DFT results

PBEsol+D3(BJ) gives tetragonal In3AsSb2 (space group I-4m2, No. 119) (remark: without LO-TO splitting) a top optical phonon of 207 cm-1.
PET-OMat-S (machine-learned potential) gives hexagonal TaMoCo6 (space group P-6m2, No. 187) (under 2.5 GPa pressure) a volume of 11.6 Å³/atom.
HSE06 hybrid DFT predicts that trigonal In3P2As (space group P3m1, No. 156) has a computed band gap of 0.75 eV.
DFT (PBEsol) gives Ge7Si5 (space group P3m1) (+3% biaxial strain in the (10-10) plane) a volume of 22.7 Å³/atom.